- amorphous InGaZnO$_4$, O atom (bonded to 3 In and 1 Zn; 2.73 Å from the defect) at an O vacancy holding two H (charge +2; as one H on metal and a hydroxyl; the missing O was bonded to 3 In; nearest metals In at 2.0 Å, In at 2.1 Å, In at 2.3 Å, Zn at 3.1 Å and In at 3.2 Å): LAK on r2SCAN geometries (remark: such values missed their lab check; a learned potential made the glass) quadrupole coupling C_Q of ¹⁷O -1.97 MHz